ordered YSc0.5Al0.5N2(010) surface in #12, film thickness 8.1 Å by r2SCAN -> computed Eg (direct) 0.939 eV
CsCuAs in C2/m, (010) surface, 4.1 Å film by HSE06 -> computed Eg (direct) 0.507 eV